ordered Sc0.8In0.2N(100) (C2/m), 13.8 Å thin film / PBEsol / specific surface energy: 3.32 J m-2
ordered CdSe0.5Te0.5(11-20) (P3m1), 6.7 Å thin film / PBEsol / EA: 3.91 eV
dinickel boride (Ni2B) (I4/mcm), (101) slab, 8.1 Å thin film / PBEsol (remark: doubtful: it includes the strain energy of another functional's geometry) / specific surface energy: 2.69 J m-2
ordered Si0.5Sn0.5 (P3m1) / LDA / DOS near EF (about ±0.4 eV): 0.167 states/eV per atom
TaW3 (Fm-3m) / PBEsol / DOS near EF (about ±0.4 eV): 0.391 states/eV per atom / intraband plasma frequency ωp (isotropic average): 7.282 eV / ρ0λ averaged over transport directions: 8.711 10⁻¹⁶ Ω m² / ΔH_mix from the Im-3m end members W and Ta: -89.46 meV/atom
ordered Hf0.5Ti0.5SSe (P2/m), sheet, 2-layer / rVV10 / EA: 5.60 eV
SnIn (C2/m) / PW91 / DOS near EF (about ±0.2 eV): 0.470 states/eV per atom / avg. Fermi velocity vF: 13.09 10⁵ m/s
CdSrSbF (P4/nmm) / PET-MAD-S 1.6 (machine-learned potential) / bulk modulus B0: 48 GPa
Pd8Ba4P3NSb4 (I4mm) / PBE (remark: doubtful) / DOS near EF (about ±0.4 eV): 0.432 states/eV per atom
V2N3 (P-3m1) / PBEsol / volume per atom: 8.3 A^3/atom
In5AlSb6 (Pmm2), neutral O interstitial, 24-atom cell, from the pure elements / MACE-MPA-0 (machine-learned potential) / formation energy E_f: -2.06 eV
tungsten trioxide (WO3) (P4/mmm), neutral oxygen self-interstitial (O_i), 32-atom supercell at +2% (001) epitaxial strain / PBEsol (remark: doubtful: the moment doesn't fit the electron count, so bands are partly filled on this k-mesh) / net spin magnetization integrated over the cell: 2.178 μB / highest spin moment of any atom: 1.552 μB